First-principles data

CaZn2P2 (P-3m1)
functional: r2SCAN+rVV10
remark: without LO-TO splitting
highest phonon wavenumber at q = 0 (without LO–TO splitting): 307 cm^-1

LiTl2 (I4/mmm)
functional: DFT (r2SCAN)
density: 9.52 g/cm3
ΔE vs. competing phases: 26 meV/atom
cohesion energy: 2.05 eV atom⁻¹
density of states at the Fermi level: 0.34 per eV per atom

Pt2TlY2 (P4/mbm)
functional: DFT (r2SCAN)
magnetic moment per atom: 0.00 μB/atom

CoBeAl (P4/nmm)
functional: DFT (r2SCAN)
highest magnetic moment on any atom: 0.47 μB
magnetization: 0.00 T
absolute spin polarisation at the Fermi level: 0.0 %
min(E_non-FM) − EFM: -3 meV per magnetic atom

BrCu-IV (P4/nmm)
functional: HSE06+D3
magnetic moment per atom: 0.00 μB/atom

ZrI2 (Pmn21)
functional: r2SCAN+rVV10
worst-direction phonon thermal conductivity kph at room temperature (Boltzmann transport, r2SCAN): 0.72 W m⁻¹ K⁻¹
relative coherence contribution to the lattice thermal conductivity at room temperature (BTE, r2SCAN): 1 %
r2SCAN+vdW average phonon linewidth-to-frequency ratio at room temperature: 1.1 %
κL,max/κL,min (r2SCAN+vdW, 300 K): 10.6
mean free path above which phonons carry half of the heat at room temperature (Boltzmann transport, r²SCAN): 44.6 nm
mean κ_lat at room temperature with no phonon–isotope scattering (r2SCAN phonon BTE): 4.56 W m⁻¹ K⁻¹

Fe3Si (Pm-3m), transition: Curie
functional: PBE linear response, Monte Carlo
Curie temperature from linear-response exchange parameters: 777 K
expt.: Fe3Si (BiF3 type, Fm-3m): Curie temperature 800 K (approximate)

NaCuTe (P4/nmm)
functional: r2SCAN+rVV10
min. optical phonon freq.: -26 cm^-1
maximum zone-center phonon frequency with LO-TO splitting: 188 cm^-1

CsHfLiS3 (Cmcm)
functional: DFT (r2SCAN)
mean atomic volume: 24.3 A^3/atom

Lu2Pd2Sn (P4/mbm)
functional: DFT (r2SCAN)
E_f: -0.94 eV atom⁻¹

CdLiPd2 (P4/mmm)
functional: DFT (r2SCAN)
E_f: -0.45 eV atom⁻¹

LaCuSb2 (Cmcm)
functional: r2SCAN+rVV10
magnetic moment per atom: 0.00 μB/atom